crystal; case; functional; remark; reaction energy (each species adsorbed separately) [eV]
reaction Ru(acac)2(CO)2* → Ru(acac)(CO)2* + acac* on Al-terminated RuAl(100); acac: acetylacetonate; rev-vdW-DF2; this method puts whole depositions too far uphill; -2.04